{"formula": "interstitial F in amorphous In-Ga-Zn oxide (In:Ga:Zn = 4:1:1)", "case": "charge -1, as a fluoride ion, with F bonded to Zn at 2.02 Å, Zn at 2.14 Å, In at 2.26 Å", "xc": "r2SCAN", "remark": "a learned potential made the glass", "highest harmonic wavenumber of the defect's atoms, with the host held [cm-1]": 365, "Bader charge of that F [e]": -0.80}
{"formula": "Cl_O defect in a-In-Ga-Zn-O with a cation ratio of In:Ga:Zn = 2:3:1", "case": "charge +1, as a chloride ion, with Cl bonded to Ga at 2.32 Å, In at 2.55 Å, Zn at 2.57 Å", "xc": "r2SCAN", "remark": "a learned potential made the glass", "highest harmonic wavenumber of the defect's atoms, with the host held [cm-1]": 320, "Bader charge of that Cl [e]": -0.64}
{"formula": "interstitial H2O (molecular or as 2 OH) in a-In-Ga-Zn-O with In:Ga:Zn = 1:2:1", "case": "charge 0, as two hydroxyls, with O bonded to Ga at 1.96 Å, Ga at 1.98 Å, and O bonded to In at 2.22 Å, In at 2.27 Å, In at 2.28 Å", "xc": "r2SCAN", "remark": "a learned potential made the glass", "highest harmonic wavenumber of the defect's atoms, with the host held [cm-1]": 3656, "mean Bader charge of that O [e]": -1.30}
{"formula": "interstitial F in amorphous In-Ga-Zn oxide (In:Ga:Zn = 3:2:1)", "case": "charge -1, as a fluoride ion, with F bonded to Zn at 2.06 Å, Zn at 2.16 Å, In at 2.58 Å", "xc": "r2SCAN", "remark": "a learned potential made the glass", "highest harmonic wavenumber of the defect's atoms, with the host held [cm-1]": 348, "Bader charge of that F [e]": -0.82}
{"formula": "one added water molecule (whole or as two hydroxyls) in amorphous Ga2O3", "case": "charge 0, as two hydroxyls, with O bonded to Ga at 1.89 Å, Ga at 2.10 Å, and O bonded to Ga at 1.87 Å, Ga at 1.90 Å", "xc": "r2SCAN", "remark": "a learned potential made the glass", "highest harmonic wavenumber of the defect's atoms, with the host held [cm-1]": 2320, "mean Bader charge of that O [e]": -1.32}
{"formula": "F_i in a-In-Ga-Zn-O (In:Ga:Zn = 2:1:2)", "case": "at charge -1, the F a closed-shell fluoride ion bonded to Zn at 1.94 Å, Zn at 2.15 Å, In at 2.36 Å", "xc": "r2SCAN", "remark": "a learned potential made the glass", "highest harmonic wavenumber of the defect's atoms, with the host held [cm-1]": 370, "Bader charge of that F [e]": -0.78}